First-principles data

crystal  symmetry  case  method  compression modulus [GPa]
CuAgIn2S4  P-4m2, #115  1/1 superlattice  MACE-MPA-0+D3(BJ) (machine-learned potential)  64
ordered K2AgAs0.5P0.5  Amm2, #38  1/1 superlattice  PET-OMAD-S (machine-learned potential)  22
Ta2NbVC4  P-6m2  1 + 1 superlattice  SevenNet-l3i5 (machine-learned potential)  227
EuIn2Ge2  P4mm, #99  -  PET-OMat-S (machine-learned potential)  35